DFT results

compound	symmetry	theory	ΔE_f [eV per atom]
TiIn2Se5	No. 12	DFT-r2SCAN	-0.84